Computed values

When Li<sub>2</sub>CaAl<sub>4</sub>Te<sub>8</sub> (space group P-4) is calculated with r²SCAN, the calculated band gap is 2.32 eV. When Cu<sub>3</sub>Au<sub>4</sub>Al<sub>7</sub>O<sub>14</sub> (space group R-3m) is calculated with HSE, the calculated least direct gap is 2.65 eV and the calculated band gap with spin-orbit coupling is 1.76 eV. When BeAl2SnAs4 (space group I-4) is calculated with r2SCAN+rVV10, the formation energy is -0.42 eV per atom. We ran r2SCAN+rVV10 on RbPt2IrSe6 (space group P-31m) and found that its net magnetic moment is 0.00 μB per atom. We ran r²SCAN on Pd3AsS5 (space group P212121) and found that its density is 5.51 g/cm³, its energy above competing phases is 43 meV/atom, its cohesive energy is 3.65 eV/atom and its states at Fermi level is 0.23 per eV per atom. When Li<sub>2</sub>YSiN<sub>3</sub> (space group C2/m) is calculated with r²SCAN, the density is 3.52 g/cm³, the energy above competing phases is 156 meV/atom and the cohesive energy is 4.96 eV/atom. When Ce<sub>8</sub>Pt<sub>2</sub>ZrO<sub>20</sub> (space group Cmmm) is calculated with r²SCAN, the formation energy is -3.26 eV per atom. When Sr3SnNb8O24 (space group P1) is calculated with r²SCAN, the density is 5.24 g/cm³, the energy above competing phases is 16 meV/atom and the cohesive energy is 6.54 eV/atom.